Calculated properties

1. the reaction NH3* → NH2* + H* on Mo(110) precovered with 6.2 Br per nm², 1.12 nm² cell: harmonic transition-state theory on RPBE//rev-vdW-DF2 (remark: any barrier to entering the layer is left out) log10 of the reactive sticking coefficient at 300 °C, neglecting site blocking by the layer -7.9
2. single Cu atom on freestanding 1H-MoTe2 monolayer with an Te divacancy formed by removing the top and bottom Te atoms of one column: HSE06+rVV10 on r²SCAN+rVV10 geometries (remark: the same calculation in r2SCAN+rVV10 missed its lab check) adsorption energy at the most stable site, relative to the isolated atom (positive = bound) 2.99 eV, E_TS (through-sheet penetration, free atom = 0) -2.13 eV, energy relative to an adatom on the pristine sheet at its deepest site -1.49 eV, saddle-point energy for permeation through the sheet, relative to an adatom on the pristine sheet -0.64 eV
3. gas-phase reaction Ta(OEt)5 → Ta(OH)(OEt)4 + C2H4: PBE0-D3(BJ) transition-state imaginary wavenumber (magnitude) 1605 1/cm, internuclear distance of the partially broken C-H bond in the activated complex 1.289 Å, internuclear distance of the partially broken O-C bond in the activated complex 2.067 Å, r‡(O···H), forming 1.412 Å
4. the reaction CCHCHCCCH2CC* + O* → CCHCHCCCHCC* + OH* on Ir(211): r²SCAN+rVV10//rev-vdW-DF2 (remark: not checked against measurements) reaction energy relative to isolated adsorbed species, without coadsorbate interactions 0.23 eV
5. As in place of one Si atom 4.5 Å below the Si-terminated hexagonal MoSi2(10-11) surface: rev-vdW-DF2 (remark: this method missed its lab check on pure metals) E_subst for As replacing Si, with μ(As) = E(AsH3, gas) − (3/2)E(H2, gas) and μ(Si) = E(solid Si) per atom 0.04 eV
6. electron-impact cracking of NiCl2(OH2) gas to NiCl2⁺ + H2O + 2e⁻: ωB97M-V//ωB97X-D3(BJ) (remark: not checked against measurements; a ground state's spin is unsure; spin-contaminated) E_th (thermochemical, 0 K) 12.15 eV
7. aqueous Si-N scission with H3PO4 as the etching species (Si(OH)3-N(CH3)2 cluster for SiCN), 3 extra explicit H2O, [etchant] = 1 M, associative pathway: ωB97M-V/C-PCM//B3LYP-D4 (remark: this method missed its lab check; ωB97M-V's Si-N barriers are far below those from measured etch rates) ΔG‡(25 °C, largest rise from reactants or any earlier minimum) 25.8 kJ/mol, per-bond log10 TST rate (rate in s⁻¹) for 1 M etchant at T = 25 °C 8.3
8. interstitial H in a stack of monoclinic ZrO2(010) between TiN(001) electrodes, 1.9 Å from the electrode's outer plane at interface 1, 9.2×10¹³ per cm²: DFT-r2SCAN (remark: one site in one model; the defect moves or rebonds away from this site) number of electrons donated to the metal gate by the defect, Bader partitioning -0.33, nearest-neighbor distance of the H atom, to Ti 1.96 Å, Bader effective charge of the H atom (negative = electrons gained) -0.68 e
9. elementary step SiHOC(CH3)(CHC(CH3)(O))(ads) → acac(ads) + SiH(ads) on the Ni(111) surface, acac: acetylacetonate: harmonic transition-state theory on optB88-vdW//rev-vdW-DF2 (remark: the same calculation in rev-vdW-DF2 missed its lab check on barriers) log10 of the forward rate coefficient in s⁻¹ at 200 °C 5.7, log10 of the forward rate coefficient in s⁻¹ at 300 °C 7.0, log10 of the forward rate coefficient in s⁻¹ at 400 °C 7.9, base-10 logarithm of the per-site reverse rate constant in s⁻¹ at 300 °C and unit coverages 10.3
10. hydrogenated amorphous silicon nitride (SiN:H) with 20% H (modelled as Si44N62H26), reaction Si-H + HF → Si-F + H2 of one molecule with one Si-H bond, at one 1.47 Å bond picked as typical, with the attacked Si bonded to H at 1.47, N at 1.74, N at 1.75 and N at 1.77 Å, and the leaving H to 1 Si: r²SCAN+rVV10 (remark: this method missed its lab check on reaction energies; the glass is a bond-switching model) energy of reaction (referenced to the free gas and pristine glass, with the byproduct desorbed to the gas phase, negative when favorable) -1.50 eV
11. low-density non-crystalline InGaZnO4 (mass density 5.24 g/cm³), O atom (bonded to 2 Ga and 1 Zn; 2.69 Å from the defect) at an O vacancy holding one H (charge -1; as H on metal; the missing O was bonded to 1 In, 2 Ga and 1 Zn; nearest metals Zn at 1.6 Å, In at 2.0 Å, Ga at 2.3 Å, In at 3.2 Å and Ga at 3.4 Å): DFT-r2SCAN (remark: such values missed their lab check; a learned potential made the glass; it may ionize in a larger cell; metals trap two of the electrons, and in HSE06 such forms are almost never as stable as charge +1) ¹⁷O quadrupolar coupling constant C_Q 4.65 MHz, electric-field-gradient (EFG) asymmetry η 0.39
12. Pca2_1 Hf0.5Zr0.5O2 (001) slab in vacuum (6 cation layers), polar axis c, Hf and Zr in alternate planes, at -1.5% biaxial strain, bare, faces named by its polarization as cut: r²SCAN+rVV10 (remark: not checked against measurements; the film left that phase as it relaxed, and what it became depends on the search) effective coordination number (ECoN) of cation layer 1 from the positive polar face 4.9, effective coordination number (ECoN) of cation layer 2 from the positive polar face 6.3, effective coordination number (ECoN) of cation layer 3 from the positive polar face 6.5, effective coordination number (ECoN) of cation layer 4 from the positive polar face 6.5, effective coordination number (ECoN) of cation layer 5 from the positive polar face 6.3, effective coordination number (ECoN) of cation layer 6 from the positive polar face 4.9
13. one Zr adatom on free-standing monolayer 1H-MoS2 with a 21.8° pentagon/heptagon tilt grain boundary (S-S bonded), relaxed adsorption geometry: r²SCAN+rVV10 (remark: this method missed its lab check) absolute out-of-plane displacement from the sheet mid-plane 2.13 Å
14. clean cobalt (0001) surface, full inhibitor layer of (dimethylamino)trimethylsilane (bound by SiMe3(NMe2) → SiC5H14N* + ½ H2), 1.47 nm² supercell, coverage of 2.0 molecules/nm²: r²SCAN+rVV10 (remark: this method missed its lab check on layers' densities and losses) average reaction energy per molecule -0.72 eV, reaction energy for refilling the vacancy left by the most weakly bound molecule -0.64 eV
15. monoclinic hafnium oxide, Mg_Hf center, spin-polarized, total moment 2 μB at charge state +2 and 1 μB at charge state +1: HSE06 + one-dimensional multiphonon theory (remark: the same atoms are lower as another defect; the host also self-traps holes; from an extrapolated curve; such values missed their lab check badly, and real capture can be far faster) direct nonradiative multiphonon hole capture cross section at T = 300 K, initial charge state +1 1.9e-19 cm², direct nonradiative multiphonon hole capture cross section at T = 150 K, initial charge state +1 5.3e-22 cm², direct nonradiative multiphonon hole capture cross section at T = 450 K, initial charge state +1 2.6e-18 cm², direct multiphonon rate coefficient for hole capture at T = 300 K into the defect with initial charge q = +1 1.3e-12 cm³/s, E_a of the hole-capture cross-section σ_p(T) around 300 K (initial charge state q = +1) 0.19 eV
16. amorphous indium gallium zinc oxide with an atomic ratio of In:Ga:Zn = 2:1:3, O atom (bonded to 2 In, 1 Ga and 1 Zn at 1.89 to 2.36 Å), undefected host, quenched structure no. 2: HSE06 on r²SCAN geometries (remark: such values missed their lab check; a learned potential made the glass) ¹⁷O quadrupolar coupling constant C_Q 2.86 MHz
17. the gas-phase dissociative electron attachment e⁻ + GeBrI → GeBr⁻ + I: B2GP-PLYP-D3(BJ)//ωB97X-D3(BJ) (remark: not checked against measurements) E_th (thermochemical, 0 K) 1.45 eV
18. atomic S adsorbed on α-quartz SiO2(0001) with 9.7 geminal silanols per nm², coverage 0.70 per nm²: r²SCAN+rVV10 (remark: this method missed its lab check; at best metastable, as a reacted form is lower in r2SCAN+rVV10) adsorption energy (negative if bound) -0.51 eV
19. gas-phase dissociative ionization e⁻ + AlH2(iPr) → AlH(iPr)⁺ + H + 2 e⁻: CCSD(T)//ωB97X-D3(BJ) (remark: not checked against measurements) E_th (thermochemical, 0 K) 10.03 eV
20. gas-phase reaction SnMe3(NiPr2) → SnMe3(NHiPr) + propene: transition-state theory on CCSD(T)//PBE0-D3(BJ) (remark: not checked against measurements) log10 k∞ (s⁻¹) at 200 °C -15.1, log10 k∞ (s⁻¹) at 300 °C -10.2, log10 k∞ (s⁻¹) at 400 °C -6.7
21. unsupported 6-cation-layer ZrO2 (001) slab cleaved from the tetragonal P42/nmc phase, indexed with a = 3.6 Å, b = 3.6 Å, c = 5.2 Å, slab cell relaxed in plane, per-area values normalized to the as-cut area, no adsorbates: PBEsol on r²SCAN+rVV10 geometries (remark: not checked against measurements) energy of the parent bulk crystal relative to the bulk monoclinic (P21/c) phase 78.7 meV per cation
22. Al on W's site in amorphous W64B20N16, mean over sites: RPBE on r²SCAN geometries (remark: not checked against measurements; a learned potential made the glass; some hops don't start from their lowest state; sites were chosen for an easy hop of the host's atom) E_b(solute–V_W), neighbouring pair, positive for attraction 0.24 eV
23. process CH2Br(g) + e⁻ → CH2(g) + Br⁺(g) + 2e⁻: ωB97M-V//ωB97X-D3(BJ) (remark: not checked against measurements) E_th (thermochemical, 0 K) 15.06 eV
24. titanium disilicide (space group Fddd), glide on (001) with slip vector 1/2[1-10], 2.13 Å gap between the atomic planes sheared past each other, unit cell with b < a < c: PBEsol on r²SCAN geometries (remark: not checked against measurements) unstable stacking-fault energy, relaxed only along the normal 1456 mJ/m²